formula, symmetry, theory, remark, result
Sr3Ca4Ag4, Immm, r2SCAN, -, imaginary part of the interband dielectric function at 3 eV 2.8; imaginary part of the interband dielectric function at 5 eV 2.4
RuIr2Zn, "P4/mmm, No. 123", r2SCAN, "metallic, and in good metals electrons carry most of the heat", bulk-to-shear modulus ratio 1.89; longitudinal wave velocity 5.31 km/s; shear wave velocity 2.96 km/s; average speed of sound 3.29 km/s; Debye temperature 408 K; glass limit of κ_lat 1.1 W m⁻¹ K⁻¹
Na4NiF6, "R-3c, No. 167", r²SCAN+U, -, effective mass of electrons 23.00 m_e
TiTeSe4, "C2/m, No. 12", r²SCAN+rVV10, -, elastic stiffness constant C46 -10.8 GPa